Simulation summary

| compound | space group | case | method | result |
|---|---|---|---|---|
| orthorhombic Ba3BN3 | P212121 | - | DFT-r2SCAN | calculated band gap 1.27 eV |
| KTlRe2O8 | P21 | - | DFT-r2SCAN | magnetic moment 0.00 μB/atom |
| monoclinic Cs4Ru(CN)6 | C2/m | - | r2SCAN+rVV10 | magnetic moment 0.00 μB/atom |
| orthorhombic MnCoSi4 (211) surface | Cmce | spin-unpolarized | DFT-r2SCAN | surface energy 2.06 J/m2 |